Calculated properties

Crystal; Symmetry; System; Functional; Remark; Result
β-trisilicon tetranitride; P6_3/m, No. 176; germanium substituting for nitrogen, 3-fold Si-coordinated N site, mean distance 1.74 Å, total magnetic moment 1 μB for q = 0 and 0 μB for q = -1, metastable configuration for q = 0; HISS; "one charge is never the lowest (negative U); it has rearranged away from the named sites; one vibration describes it poorly; such values missed their lab check"; "electron–phonon coupling strength (Huang–Rhys factor) in charge state 0, from the geometry of charge state -1 65; 1D effective phonon energy ħΩ, charge 0, 0/-1 CCD 16 meV; electron–phonon coupling strength (Huang–Rhys factor) in charge state -1, from the geometry of charge state 0 65; 1D effective phonon energy ħΩ, charge -1, 0/-1 CCD 18 meV; PL FWHM (0 K, electron capture, initial charge 0) 0.47 eV; emission linewidth at 0 K for hole capture by the -1 charge state 0.45 eV"
clean (0001) surface of ruthenium in comparison with amorphous SiO2 bearing 4.1 OH per square nanometer; -; "initial uptake of (2,4-dimethylpentadienyl)(ethylcyclopentadienyl)ruthenium after the inhibitor aniline (100 Pa; a full layer wherever it stays), 10 Pa precursor partial pressure"; transition-state theory on rev-vdW-DF2//r²SCAN+rVV10 (no better than guessing on published processes); "this method missed its lab check on sticking probabilities; first steps on ideal surfaces, not a film's selectivity; one patch of a glass that a learned potential made; the slab has a lower form; this approach missed its lab check on selectivity; uptake on Ru(0001) may be too high; uptake on SiO2 is rough"; "log10 uptake rate on Ru(0001) minus log10 uptake rate on SiO2 at 250 °C 7.7; log10 uptake rate on Ru(0001) minus log10 uptake rate on SiO2 at 350 °C 5.7"
Σ29 (423)[11-2] symmetric tilt grain boundary in rock-salt MgO; -; -; r2SCAN meta-GGA; -; site-to-nucleus distance of the largest interstitial site 2.10 Å
gas-phase dissociative attachment (e + CoO(OH) → OH + CoO⁻); -; -; CCSD(T)//ωB97X-D3(BJ); "not checked against measurements; some of this molecule's thresholds have a large triples correction; a ground state's spin is unsure"; thermochemical reaction threshold ΔE(0 K) 2.41 eV